{"formula": "TiNb2Sb", "sg": "P42/mmc", "case": "neutral Ti-on-Nb antisite, 32-atom cell", "xc": "r2SCAN+SOC", "DOS near EF (about ±0.4 eV) [states/eV per atom]": 1.043}
{"formula": "SnAl2Zr5", "sg": "Fmmm, No. 69", "xc": "r2SCAN-L", "DOS near EF (about ±0.4 eV) [states/eV per atom]": 1.184}